First-principles data

Si(100)-(2×1) slab fully H-capped at the dimers, one H per dimer atom, etch step (*Ge)2(*GeH)SiH + H(g) → (*Ge)2SiH2 + *GeH• (H• breaking the Si-Ge dimer bond, from the Si side; Ge in place of three of the site's Si neighbours), 1.18 nm² cell by r2SCAN+rVV10 -> equilibrium length of the newly formed Si-H bond in the optimized product structure 1.49 Å